DFT results

harmonic transition-state theory on optB88-vdW//rev-vdW-DF2 predicts that the surface step Mo(CH3)Cl4* + H* → MoCl4* + CH4* on the (111) face of molybdenum (remark: the same calculation in rev-vdW-DF2 missed its lab check on barriers; the path may rise further; a lower minimum lies just before the saddle; only an estimate, as no saddle converged; further bonds break past the saddle) has a log10 of the forward rate constant in s⁻¹ (200 °C, per site at unit coverages) of 11.3, a log10 of the forward rate constant in s⁻¹ (300 °C, per site at unit coverages) of 11.6 and a log10 of the forward rate constant in s⁻¹ (400 °C, per site at unit coverages) of 11.8.

harmonic transition-state theory on RPBE//rev-vdW-DF2 gives SiH(CH3)3(a) → SiH(CH3)2(a) + CH3(a) on chlorine-precovered iridium (111) at 7.8 Cl nm⁻² (surface cell area 1.03 nm²) (remark: the saddle has no imaginary mode on a rigid slab; the layer rearranges into a higher form than its reference, and a lower one may exist; the search may have missed a lower arrangement of the layer; the saddle is mainly another motion than the bond's breaking; may be too fast, as any rise to the separated fragments isn't counted; the reactant is unbound in this method, so this means little) a log10 of the forward rate constant in s⁻¹ (200 °C) of -31.0, a log10 of the forward rate constant in s⁻¹ (300 °C) of -23.8 and a log10 of the forward rate constant in s⁻¹ (400 °C) of -18.7.

harmonic transition-state theory on rev-vdW-DF2 gives the reaction Ru(PhEt)(chd)* + O* → Ru(chd)* + cyclo[C(CH2CH3)CH(O)CHCHCHCH]* on Ru(10-11) (PhEt: ethylbenzene, chd: 1,3-cyclohexadiene) (remark: this method missed its lab check on barriers; an adsorbed state has a lower form, perhaps behind a barrier; a lower path, on which other bonds change too, may exist; only an estimate, as no saddle converged) a log10 of the forward rate constant in s⁻¹ (200 °C, per site at unit coverages) of -2.8, a log10 of the forward rate constant in s⁻¹ (300 °C, per site at unit coverages) of 0.1 and a log10 of the forward rate constant in s⁻¹ (400 °C, per site at unit coverages) of 2.1.

harmonic transition-state theory on rev-vdW-DF2 gives the surface reaction cyclo[C(CH2CH3)CH2CH2CH2CH2](ads) → cyclo[C(CH2CH3)CH2CH2CH2CH](ads) + H(ads) on Rh(100) (remark: this method missed its lab check on barriers) a log10 of the forward rate constant in s⁻¹ (200 °C) of 12.8, a log10 of the forward rate constant in s⁻¹ (300 °C) of 12.8, a log10 of the forward rate constant in s⁻¹ (400 °C) of 12.8 and a log10 of the backward rate constant in s⁻¹ (300 °C, per site at unit coverages) of 6.7.